Formula & Space group & Case & Theory & Result & expt. \\
\hline
orthorhombic ordered W$_{0.5}$Mo$_{0.5}$Si$_{2}$ & Cmmm & (100)-plane biaxial strain: +1.5% & DFT-LDA & density of states within about 0.2 eV of the Fermi energy 0.091 states/eV per atom; energy relative to the unstrained structure 10.43 meV/atom; avg. in-plane stress (+ = tension) 8.189 GPa & - \\
orthorhombic LaYAl$_{2}$O$_{6}$ & Imm2 & - & PBE0@PBE & computed minimum direct energy gap 6.803 eV & - \\
InBAl2As4 & Pm & - & PET-MAD-S 1.6 (machine-learned potential) & average volume per atom 21.5 Å3/atom & - \\
Y2GaN3 & Cm & - & GGA-PBEsol & average volume per atom 15.2 Å3/atom & - \\
trigonal ordered Al$_{0.25}$Ga$_{0.75}$N & P3m1 & -0.75% strain applied along the [11$\bar{2}$0] axis & GGA-PBEsol & m$_{h}$* (harmonic average over directions) 0.520 m_e; energy relative to the unstrained structure 0.576 meV/atom; stress along the uniaxial loading direction (positive for tension) -2.239 GPa & - \\
cubic NiNaF$_{3}$ & Pm$\bar{3}$m & - & MACE-MPA-0 (machine-learned potential) & polycrystalline P-wave velocity 6.239 km/s; polycrystalline shear wave velocity 3.338 km/s; θ$_{D}$ from the mean sound velocity 474.9 K & - \\
trigonal CuBiS$_{2}$ & P3m1 & at 2 GPa & GGA-PBEsol & computed energy band gap 0.00 eV & CuBiS2 (Pnma) at ambient pressure: band gap 1.65 eV (approximate value) \\
MnFePdNi & P4mm & - & SevenNet-0 (machine-learned potential) & B$_{0}$ 92 GPa & - \\